DFT results

r²SCAN+rVV10 gives the (230) surface of Hg4SeS3 [Pmn21] (remark: perhaps lowered by a distortion) a surface formation energy of 0.3 J/m^2.
r²SCAN predicts that the (110) surface plane of Hf1 Sb1 Ti1 [I4/mmm, No. 139] has a surface formation energy of 1.5 J/m^2.
derived from HSE06, and from the study of self-trapping (r²SCAN, with the carrier's self-interaction removed), with any spin-orbit correction gives Cl4 Cu1 Li3 [Pmn21, No. 31] a theoretical bandgap with any SOC correction, minus the depth of the hole polaron level of 3.64 eV.
r²SCAN+rVV10 predicts that Ca1 In2 S4 [Pnma, No. 62] has a formation energy per atom of -1.3 eV per atom.
r²SCAN+U ΔSCF, scaled to measurement gives Ba1 F2 S1 Sr1 [P3m1, No. 156] a predicted lowest Ce³⁺ 4f → 5d excitation energy of 3.33 eV.
HSE06 (on a learned potential's structures, which DFT didn't relax again where its forces were small, with any size correction from that potential's own relaxations, and in HSE06's lattice) predicts that P2 Se6 Zn2 [R-3, No. 148] (ion: Zn, by: vacancy, directions: 1) has an E_m(V_Zn) along the lowest-barrier path (HSE06) of 0.19 eV.
r²SCAN+U predicts that NaLaCo2O5 [P21/m] has a bulk elastic modulus of 156 GPa.
r²SCAN gives Al1 Co2 Mn2 [I4/mmm, No. 139] a formation energy per atom of -0.3 eV per atom.
the study of a defect (r²SCAN+rVV10, against HSE06's band edges) gives Ge on As's site in MgInSnAs3 [Imm2] a formation energy of the defect with the Fermi level at mid-gap, under growth conditions that favour it of 0.80 eV.
r²SCAN gives the (100) surface plane of Ag3 Hg2 Sc1 [C2/m, No. 12] a surface formation energy of 1.0 J/m^2.
r²SCAN gives Ta9In3N4 [P-31m] a net magnetization of 0.0 μ_B/atom.
r²SCAN predicts that BaSrCa4Ru8Si8 [P-42m] has an elongation of the equilibrium crystal habit of 1.03, an equilibrium morphology flatness of 1, a mean specific surface energy of the Wulff polyhedron of 1.45 J/m^2, an energy of formation of a 5 nm nanocrystal of -0.432 eV per atom and a sphericity (Wulff construction) of 0.97.
r²SCAN predicts that the (100) surface of Ba2PbO4 [Cmce] has a surface formation energy of 0.8 J/m^2.
HSE06 predicts that HgC12F23 [P-1] has a theoretical band gap of 4.4 eV.
PBEsol predicts that the (211) surface plane of Hf1 Os2 Sc1 [Fm-3m, No. 225] has a surface formation energy of 2.9 J/m^2.
r²SCAN gives La1 Ni1 Sb1 [P63/mmc, No. 194] a net magnetization of 0.0 μ_B/atom.